compound	space group	system	theory	result
Cl6 Ge2 Sr1	C2/m	-	r²SCAN+rVV10	lowest ω$_{opt}$(Γ) (< 0 if imaginary) -85.61 cm⁻¹
Al2 Ga2 In3 P7	R3m	-	PET-OMAD-S+D3(BJ) (machine-learned potential)	lowest ω$_{opt}$(Γ) (< 0 if imaginary) 32.89 cm⁻¹
Cu2 O4 Sr1	I4$_{1}$/a	-	r2SCAN	lowest ω$_{opt}$(Γ) (< 0 if imaginary) 143.5 cm⁻¹; directionally averaged lattice thermal conductivity κ$_{L}$ at 300 K 13.98 W/mK; lattice contribution to the thermal conductivity normal to the c axis at 300 K 13.74 W/mK; lattice contribution to the c-axis thermal conductivity at 300 K 14.45 W/mK; directionally averaged lattice thermal conductivity at 300 K without isotope scattering 14.07 W/mK
Ag3 Au1 Ni2	P4/mmm	-	EAM (force field)	lowest ω$_{opt}$(Γ) (< 0 if imaginary) 57.74 cm⁻¹
lithium aluminum selenide	P-4m2	-	rev-vdW-DF2	lowest ω$_{opt}$(Γ) (< 0 if imaginary) 123.6 cm⁻¹
B2 Co2 Ta1	I4/mmm	-1.5% equibiaxial strain in (110)	PBEsol	lowest ω$_{opt}$(Γ) (< 0 if imaginary) 162.7 cm⁻¹
Mg3 Pt2 Rh1	P4/mmm	-	r2SCAN	lowest ω$_{opt}$(Γ) (< 0 if imaginary) 86.01 cm⁻¹
Ca2 O1 Po1	P4/nmm	-	PET-MAD-S 1.6 (machine-learned potential)	lowest ω$_{opt}$(Γ) (< 0 if imaginary) 47.29 cm⁻¹
Al2 As1 In1 P2	I-4m2	-2.4% strain applied along the [110] axis	PBEsol	lowest ω$_{opt}$(Γ) (< 0 if imaginary) 75.80 cm⁻¹; directionally averaged lattice thermal conductivity κ$_{L}$ at 300 K 24.88 W/mK; lattice contribution to the thermal conductivity normal to the c axis at 300 K 28.35 W/mK; directionally averaged lattice thermal conductivity at 300 K without isotope scattering 24.94 W/mK
Al5 As3 P2	I-4m2	-	r2SCAN	lowest ω$_{opt}$(Γ) (< 0 if imaginary) 81.98 cm⁻¹; directionally averaged lattice thermal conductivity κ$_{L}$ at 300 K 47.96 W/mK; lattice contribution to the thermal conductivity normal to the c axis at 300 K 57.31 W/mK; directionally averaged lattice thermal conductivity at 300 K without isotope scattering 47.96 W/mK
Ag1 C1 N1 O1	P2$_{1}$/m	-1% equibiaxial strain in (001)	rVV10	lowest ω$_{opt}$(Γ) (< 0 if imaginary) 37.13 cm⁻¹
barium disilicide	P4$_{3}$32	-1% equibiaxial strain in (111)	LDA	lowest ω$_{opt}$(Γ) (< 0 if imaginary) 56.75 cm⁻¹